Computed values

r2SCAN run on Al4Rh5Ni (space group P4/mmm) finished: 11 component of the elastic stiffness tensor in Voigt notation = 346 GPa, 12 component of the elastic stiffness tensor in Voigt notation = 151 GPa, 13 component of the elastic stiffness tensor in Voigt notation = 157 GPa, 33 component of the elastic stiffness tensor in Voigt notation = 337 GPa, 44 component of the elastic stiffness tensor in Voigt notation = 123 GPa, 66 component of the elastic stiffness tensor in Voigt notation = 130 GPa
r2SCAN run on NiRuP6 (space group C2/m) finished: 11 component of the elastic stiffness tensor in Voigt notation = 279 GPa, 12 component of the elastic stiffness tensor in Voigt notation = 70.7 GPa, 13 component of the elastic stiffness tensor in Voigt notation = 81.0 GPa, 22 component of the elastic stiffness tensor in Voigt notation = 291 GPa, 23 component of the elastic stiffness tensor in Voigt notation = 85.1 GPa, 33 component of the elastic stiffness tensor in Voigt notation = 303 GPa
r2SCAN+rVV10 run on C16H16O2S (space group P-1) finished: 45 component of the elastic stiffness tensor in Voigt notation = 0.4 GPa, 46 component of the elastic stiffness tensor in Voigt notation = 1.8 GPa, 56 component of the elastic stiffness tensor in Voigt notation = -2.2 GPa
r2SCAN run on ZnRhNb2 (space group Pmmm) finished: 44 component of the elastic stiffness tensor in Voigt notation = 116 GPa, 55 component of the elastic stiffness tensor in Voigt notation = 18.1 GPa, 66 component of the elastic stiffness tensor in Voigt notation = 129 GPa